{"compound": "InGaZnO4 with an amorphous structure", "system": "Zn atom (bonded to 4 O; 2.69 Å from the defect) at an O vacancy (charge 0; the missing O was bonded to 1 Ga and 3 Zn; nearest metals Ga at 1.5 Å, Zn at 1.5 Å, Zn at 2.6 Å, Zn at 2.7 Å and Ga at 3.6 Å)", "method": "DFT-r2SCAN", "remark": "not checked against measurements; a learned potential made the glass; with the core hole its sign may differ", "initial-state chemical shift of the Zn 1s binding energy from its mean in the defect-free film [eV]": 0.52, "initial-state Zn 1s core-level binding energy shift relative to the same atom in the defect-free structure [eV]": 0.01}